Calculated properties

Within r2SCAN with HSE06 band edges, Be on Ge's site in BeZnGe2As4 (I-4) (site 2b at 0 0 0.5) (remark: further charges may be stable) is found to have a transition level above valence band (0/-1) of 0.03 eV, a transition level below conduction band (0/-1) of 1.28 eV, a transition level above valence band (-1/-2) of 0.10 eV and a transition level below conduction band (-1/-2) of 1.20 eV.
The C_As defect in Al3 As2 Cu1 Se2 (P4̄m2) was studied in DFT-HSE06, where its transition level above valence band (0/-1) equals 0.14 eV and its transition level below conduction band (0/-1) equals 1.89 eV.
The V_Ge defect in Cu2 Ge1 Hg1 Se2 Te2 (C2) was studied in r2SCAN+rVV10 with HSE06 band edges (remark: further charges may be stable), where its transition level above valence band (+2/0) equals 0.01 eV and its transition level below conduction band (+2/0) equals 0.41 eV.
Within r2SCAN with HSE06 band edges, Zr on Sc's site in CaSc2S4 (Pnma) (site 4c at 0.09 0.25 0.9) is found to have a transition level above valence band (+1/0) of 1.99 eV and a transition level below conduction band (+1/0) of 0.28 eV.
Within DD-RSH-CAM, the V_F defect in Er1 F1 Mo1 O4 (P2₁/c) (remark: further charges may be stable; 4f levels left out) is found to have a transition level above valence band (+1/0) of 5.62 eV and a transition level below conduction band (+1/0) of 1.35 eV.
Within DFT-r2SCAN, Al_Ti-Ga_Ti in rutile (titanium dioxide) (remark: sensitive to the host's soft mode) is found to have a transition level above valence band (0/-2) of -0.32 eV.
The P_Si defect in lanthanum disilicate (P1) (on the 1a site, fractional coordinates 0.46, 0.87, 0.05) was studied in r2SCAN with HSE06 band edges, where its transition level above valence band (+1/-1) equals 4.83 eV and its transition level below conduction band (+1/-1) equals 1.33 eV.
The Li_Zn defect in ordered Cd₀.₅Zn₀.₅Te (I4̄2d) was studied in DFT-HSE06, where its transition level above valence band (0/-1) equals 0.05 eV and its transition level below conduction band (0/-1) equals 1.83 eV.
The V_O defect in Ba1 C1 F2 O3 Zn1 (P6₃/m) was studied in DFT-HSE06 (remark: further charges may be stable), where its transition level above valence band (+2/0) equals 2.86 eV, its transition level below conduction band (+2/0) equals 4.29 eV, its transition level above valence band (0/-1) equals 6.24 eV, its transition level below conduction band (0/-1) equals 0.91 eV, its transition level above valence band (-1/-2) equals 6.80 eV and its transition level below conduction band (-1/-2) equals 0.35 eV.
The Al_Si defect in Mg2 Se4 Si1 (Pnma) was studied in r2SCAN with HSE06 band edges (remark: further charges may be stable), where its transition level above valence band (0/-1) equals 0.48 eV and its transition level below conduction band (0/-1) equals 2.58 eV.
Within r2SCAN with HSE06 band edges, the V_S defect in scandium(III) sulfide (Fddd) (Wyckoff 16e, x = 0.37, y = 0.12, z = 0.12) (remark: further charges may be stable) is found to have a transition level above valence band (+2/+1) of 1.91 eV, a transition level below conduction band (+2/+1) of 0.08 eV, a transition level above valence band (+1/0) of 1.97 eV and a transition level below conduction band (+1/0) of 0.02 eV.
Within DFT-HSE06, N_O-N_O in C-type yttria (remark: N_O–N_O(+4) may not be converged; the host may rearrange around N_O–N_O(+4)) is found to have a transition level above valence band (+4/+3) of 0.78 eV and a transition level below conduction band (+4/+3) of 4.88 eV.
Within r2SCAN with HSE06 band edges, the Asᵢ defect in quartz-type boron arsenate (remark: further charges may be stable) is found to have a transition level above valence band (+3/+2) of 2.61 eV, a transition level below conduction band (+3/+2) of 3.95 eV, a transition level above valence band (+2/+1) of 2.70 eV, a transition level below conduction band (+2/+1) of 3.87 eV, a transition level above valence band (+1/-1) of 3.41 eV and a transition level below conduction band (+1/-1) of 3.15 eV.
Within r2SCAN with HSE06 band edges, the Cl_O defect in ordered Cd₀.₇₅Zn₀.₂₅O (Pmn2₁) (4b site (0.23, 0.68, 0.6)) (remark: further charges may be stable; Its formation energy is below zero at every Fermi level, so either the crystal takes up this defect in bulk, or a competing phase that would limit it isn't listed) is found to have a transition level above valence band (+1/0) of 1.29 eV and a transition level below conduction band (+1/0) of 0.01 eV.
Within DFT-HSE06, the Al_Mg defect in In2 Mg2 Se5 (P3̄m1) is found to have a transition level above valence band (+1/0) of 1.43 eV and a transition level below conduction band (+1/0) of 0.01 eV.
Interstitial Si in ZnSiSb2 (I-42d) was studied in r2SCAN+rVV10 with HSE06 band edges, where its transition level above valence band (+2/+1) equals 0.40 eV, its transition level below conduction band (+2/+1) equals 0.77 eV, its transition level above valence band (+1/0) equals 0.42 eV, its transition level below conduction band (+1/0) equals 0.75 eV, its transition level above valence band (0/-1) equals 0.74 eV and its transition level below conduction band (0/-1) equals 0.43 eV.
The Be_Sn defect in Ag2 Be1 Se4 Sn1 (I4̄2m) was studied in DD-RSH-CAM (remark: further charges may be stable), where its transition level above valence band (-1/-2) equals 0.78 eV and its transition level below conduction band (-1/-2) equals 0.12 eV.
Within DFT-HSE06, V on Zn's site in AgZnVO4 (I-4) (remark: further charges may be stable) is found to have a transition level above valence band (+3/+2) of 0.23 eV, a transition level below conduction band (+3/+2) of 3.54 eV, a transition level above valence band (+2/+1) of 1.22 eV, a transition level below conduction band (+2/+1) of 2.54 eV, a transition level above valence band (+1/0) of 3.01 eV and a transition level below conduction band (+1/0) of 0.75 eV.
C_B-O_N in cubic boron nitride was studied in DFT-r2SCAN (remark: C_B–O_N(-3) has rearranged away from the named sites; some electrons of C_B–O_N(-3) may be the host's own), where its transition level above valence band (-1/-3) equals 5.08 eV.
The Zn_Sb defect in Ba2 Sb2 Zn1 (Ibam) was studied in r2SCAN+rVV10 with HSE06 band edges, where its transition level above valence band (+2/+1) equals 0.12 eV, its transition level below conduction band (+2/+1) equals 0.68 eV, its transition level above valence band (+1/0) equals 0.46 eV, its transition level below conduction band (+1/0) equals 0.34 eV, its transition level above valence band (0/-1) equals 0.62 eV and its transition level below conduction band (0/-1) equals 0.18 eV.
The F_S defect in Hf2 S6 Te1 (C2/m) (site multiplicity 4, Wyckoff letter i, coordinates 0.49, 0, 0.74) was studied in DFT-HSE06, where its transition level above valence band (+1/-1) equals 1.27 eV and its transition level below conduction band (+1/-1) equals 0.49 eV.
The V_O defect in tin(IV) sulfite (P2₁/c) (Wyckoff 4e, x = 0.27, y = 0.16, z = 0.21) was studied in r2SCAN with HSE06 band edges, where its transition level above valence band (-1/-2) equals 3.60 eV and its transition level below conduction band (-1/-2) equals 0.78 eV.
Within DFT-HSE06, S on Zn's site in Cd3ZnS4 (P-43m) is found to have a transition level above valence band (-1/-2) of 2.14 eV and a transition level below conduction band (-1/-2) of 0.20 eV.
The Sn_In defect in As2 In1 K2 Li1 (Cmce) was studied in r2SCAN+rVV10 with HSE06 band edges, where its transition level above valence band (+1/0) equals 1.32 eV and its transition level below conduction band (+1/0) equals 0.09 eV.